First-principles data

Calculations on a single Mg adatom on monolayer h-BN with r2SCAN+rVV10 yield a shortest distance to an N atom at the transition state of the lowest-barrier hop of 3.81 Å, a Δz from the clean surface's topmost atom, at the saddle point of the hop with the lowest activation energy of 3.60 Å, a Bader charge in the transition state (TS) of the easiest hop of 0.06 e and an adatom local spin magnetic moment, magnitude, by Hirshfeld analysis at the saddle of the minimum-barrier hop of 0.00 μB.